Calculated properties

* zinc blende GeSi (space group F-43m), magnesium at the germanium position (Mg_Ge), ordered approximant, net defect charge -2 e, 1×10²⁶ defects/m³, e-ph scattering omitted: PBEsol (partly with r2SCAN force constants) + T-matrix and Boltzmann transport (remark: the same calculation in r2SCAN missed its lab check on dopants that give free carriers; the change in the bonds probably reaches beyond the atoms calculated; the real, disordered material conducts heat much less well) κL at 200 K 61.8 W m-1 K-1, κL at 400 K 35.7 W m-1 K-1, κL at 600 K 26.2 W m-1 K-1
* wurtzite AlN (space group P63mc), Mn on Al's site, neutral, 4 unpaired electrons, 1e20 defects/cm³, averaged over directions: r2SCAN + T-matrix and Boltzmann transport (remark: this method missed its lab check; leaves out scattering by the defect's spin or reorientation) κL at 200 K 231 W m-1 K-1, κL at 400 K 120 W m-1 K-1, κL at 600 K 84.3 W m-1 K-1
* cubic diamond (C), hydrogen at a substitutional site (H_C), neutral, off-center H, 1 unpaired electron, defect concentration 1×10²⁰ cm⁻³: HSE06 (partly with r2SCAN force constants) + T-matrix and Boltzmann transport (remark: the same calculation in r2SCAN missed its lab check; leaves out scattering by the defect's spin or reorientation; from a small supercell, whose images affect the defect strongly) κL at 200 K 1480 W m-1 K-1, κL at 400 K 593 W m-1 K-1, κL at 600 K 479 W m-1 K-1
* zinc-blende AlP (space group F-43m), Mo on Al's site, charge +1, 2 unpaired electrons, no free-carrier scattering, 1e20 defects/cm³: HSE06 (partly with r2SCAN force constants) + T-matrix and Boltzmann transport (remark: the same calculation in r2SCAN missed its lab check on dopants that give free carriers; the defect's scattering is probably a little low; leaves out scattering by the defect's spin or reorientation) κL at 200 K 66.3 W m-1 K-1, κL at 400 K 37.9 W m-1 K-1, κL at 600 K 27.1 W m-1 K-1
* 4H-SiC (space group P6_3mc), yttrium at the carbon position (Y_C), 4H polytype, C k site, charge state +3, off-site Y resembling an interstitial-vacancy pair, free-carrier scattering neglected, defect concentration 1×10²⁰ cm⁻³, directionally averaged: HSE06 (partly with r2SCAN force constants) + T-matrix and Boltzmann transport (remark: the same calculation in r2SCAN missed its lab check on dopants that give free carriers; the defect's scattering is probably a little low; from a small supercell, whose images affect the defect strongly) κL at 200 K 209 W m-1 K-1, κL at 400 K 99.8 W m-1 K-1, κL at 600 K 71.6 W m-1 K-1
* GaN, interstitial zinc atom (Zn_i), q = +2, defect density 1×10²⁰ cm⁻³, without phonon-carrier scattering, orientational average: r2SCAN + T-matrix and Boltzmann transport (remark: this method missed its lab check on dopants that give free carriers; the defect's scattering is probably a little low) κL at 200 K 146 W m-1 K-1, κL at 400 K 77.9 W m-1 K-1, κL at 600 K 56.7 W m-1 K-1
* sapphire (Al2O3), antimony at the aluminum position (Sb_Al), neutral defects, 1 × 10²⁰ cm⁻³, directionally averaged: r2SCAN + T-matrix and Boltzmann transport (remark: this method missed its lab check; may not be converged in the phonon mesh) κL at 200 K 41.9 W m-1 K-1, κL at 400 K 20.3 W m-1 K-1, κL at 600 K 14.1 W m-1 K-1
* diamond-cubic Ge (space group Fd-3m), Cu on Ge's site, charge -3, no free-carrier scattering, 1e20 defects/cm³: HSE06 (partly with r2SCAN force constants) + T-matrix and Boltzmann transport (remark: the same calculation in r2SCAN missed its lab check on dopants that give free carriers; from a small supercell, whose images affect the defect strongly) κL at 200 K 57.3 W m-1 K-1, κL at 400 K 32.2 W m-1 K-1, κL at 600 K 22.7 W m-1 K-1
* ZnInGaO4 (space group R3m), Au on Ga's site, ordered model, neutral, 1e20 defects/cm³, averaged over directions: r2SCAN + T-matrix and Boltzmann transport (remark: this method missed its lab check; the real, disordered material conducts heat much less well) κL at 200 K 26.5 W m-1 K-1, κL at 400 K 13.0 W m-1 K-1, κL at 600 K 8.83 W m-1 K-1
* cubic BAs, interstitial nickel atom (Ni_i), defect conc. 1E20/cm³, charge 0: PBEsol (partly with r2SCAN force constants) + T-matrix and Boltzmann transport (remark: the same calculation in r2SCAN missed its lab check) κL at 200 K 244 W m-1 K-1, κL at 400 K 183 W m-1 K-1, κL at 600 K 144 W m-1 K-1
* BN (space group F-43m), Zn on B's site, charge -1, no free-carrier scattering, 1e20 defects/cm³: HSE06 (partly with r2SCAN force constants) + T-matrix and Boltzmann transport (remark: the same calculation in r2SCAN missed its lab check on dopants that give free carriers; the defect's scattering is probably a little low) κL at 200 K 559 W m-1 K-1, κL at 400 K 327 W m-1 K-1, κL at 600 K 278 W m-1 K-1
* InP, interstitial lithium atom (Li_i), N_defect = 1e20 cm^-3, charge state +1, free-carrier scattering omitted: HSE06 (partly with r2SCAN force constants) + T-matrix and Boltzmann transport (remark: the same calculation in r2SCAN missed its lab check on dopants that give free carriers; the defect's scattering is probably a little low) κL at 200 K 71.9 W m-1 K-1, κL at 400 K 35.5 W m-1 K-1, κL at 600 K 22.6 W m-1 K-1
* beta-Si3N4, platinum at the silicon position (Pt_Si), orientationally averaged, 1×10²⁰ cm⁻³ defects in the -4 charge state, Pt displaced from the lattice site on relaxation, without phonon–carrier scattering: r2SCAN + T-matrix and Boltzmann transport (remark: this method missed its lab check on dopants that give free carriers; the defect's scattering is probably a little low; this method makes the pure crystal's conductivity far too high) κL at 200 K 53.2 W m-1 K-1, κL at 400 K 37.7 W m-1 K-1, κL at 600 K 30.4 W m-1 K-1
* wurtzite BeO (space group P6_3mc), interstitial lithium atom (Li_i), q = +1, defect density 1×10²⁰ cm⁻³, without phonon-carrier scattering, orientational average: HSE06 (partly with r2SCAN force constants) + T-matrix and Boltzmann transport (remark: the same calculation in r2SCAN missed its lab check on dopants that give free carriers; the defect's scattering is probably a little low) κL at 200 K 467 W m-1 K-1, κL at 400 K 183 W m-1 K-1, κL at 600 K 119 W m-1 K-1
* GaP, carbon at the gallium position (C_Ga), N_defect = 1e20 cm^-3, charge state +1, free-carrier scattering omitted: PBEsol (partly with r2SCAN force constants) + T-matrix and Boltzmann transport (remark: the same calculation in r2SCAN missed its lab check on dopants that give free carriers; the defect's scattering is probably a little low) κL at 200 K 75.8 W m-1 K-1, κL at 400 K 40.4 W m-1 K-1, κL at 600 K 27.3 W m-1 K-1
* beta-Ga2O3 (space group C2/m), Cu on Ga's site, octahedral Ga site, neutral, 2 unpaired electrons, 1e20 defects/cm³, averaged over directions: r2SCAN + T-matrix and Boltzmann transport (remark: this method missed its lab check; leaves out scattering by the defect's spin or reorientation) κL at 200 K 30.6 W m-1 K-1, κL at 400 K 13.2 W m-1 K-1, κL at 600 K 8.48 W m-1 K-1
* c-In2O3, molybdenum at the indium position (Mo_In), indium site of C2 point symmetry, charge q = +3, scattering from mobile carriers omitted, [defect] = 1 × 10²⁶ m⁻³: r2SCAN + T-matrix and Boltzmann transport (remark: this method missed its lab check on dopants that give free carriers; the defect's scattering is probably a little low) κL at 200 K 17.1 W m-1 K-1, κL at 400 K 8.32 W m-1 K-1, κL at 600 K 5.76 W m-1 K-1
* diamond cubic Si (space group Fd-3m), Hf on Si's site, neutral, Hf relaxed off the site, 1e20 defects/cm³: HSE06 (partly with r2SCAN force constants) + T-matrix and Boltzmann transport (remark: the same calculation in r2SCAN missed its lab check; from a small supercell, whose images affect the defect strongly) κL at 200 K 57.4 W m-1 K-1, κL at 400 K 37.4 W m-1 K-1, κL at 600 K 28.9 W m-1 K-1
* zinc-blende InAs (space group F-43m), interstitial F, charge -1, no free-carrier scattering, 1e20 defects/cm³: HSE06 (partly with r2SCAN force constants) + T-matrix and Boltzmann transport (remark: the same calculation in r2SCAN missed its lab check on dopants that give free carriers; the defect's scattering is probably a little low) κL at 200 K 26.2 W m-1 K-1, κL at 400 K 13.8 W m-1 K-1, κL at 600 K 9.16 W m-1 K-1
* MgO, strontium at the magnesium position (Sr_Mg), defect conc. 1E20/cm³, charge 0: r2SCAN + T-matrix and Boltzmann transport (remark: this method missed its lab check) κL at 200 K 57.0 W m-1 K-1, κL at 400 K 30.2 W m-1 K-1, κL at 600 K 20.2 W m-1 K-1
* AlAs, oxygen at the arsenic position (O_As), q = -1, O relaxed off-site, no electron–phonon scattering, defect density 1e20 cm⁻³: HSE06 (partly with r2SCAN force constants) + T-matrix and Boltzmann transport (remark: the same calculation in r2SCAN missed its lab check on dopants that give free carriers; the defect's scattering is probably a little low) κL at 200 K 39.2 W m-1 K-1, κL at 400 K 24.8 W m-1 K-1, κL at 600 K 18.9 W m-1 K-1
* GaAs, iodine at the arsenic position (I_As), N_defect = 1e20 cm^-3, charge state +2, free-carrier scattering omitted: HSE06 (partly with r2SCAN force constants) + T-matrix and Boltzmann transport (remark: the same calculation in r2SCAN missed its lab check on dopants that give free carriers; the defect's scattering is probably a little low) κL at 200 K 33.3 W m-1 K-1, κL at 400 K 19.5 W m-1 K-1, κL at 600 K 13.9 W m-1 K-1
* monoclinic HfO2 (space group P21/c), B on Hf's site, charge -1, B relaxed off the site, like an interstitial beside a vacancy, no free-carrier scattering, 1e20 defects/cm³, averaged over directions: HSE06 (partly with r2SCAN force constants) + T-matrix and Boltzmann transport (remark: the same calculation in r2SCAN missed its lab check on dopants that give free carriers; the defect's scattering is probably a little low; the host's anharmonic force constants fit less well than usual) κL at 200 K 13.9 W m-1 K-1, κL at 400 K 7.75 W m-1 K-1, κL at 600 K 5.57 W m-1 K-1
* zinc blende BP (space group F-43m), molybdenum at the boron position (Mo_B), charge state +1, 2 unpaired electrons, free-carrier scattering neglected, defect concentration 1 × 10²⁰ cm⁻³: r2SCAN + T-matrix and Boltzmann transport (remark: this method missed its lab check on dopants that give free carriers; leaves out scattering by the defect's spin or reorientation) κL at 200 K 183 W m-1 K-1, κL at 400 K 102 W m-1 K-1, κL at 600 K 77.3 W m-1 K-1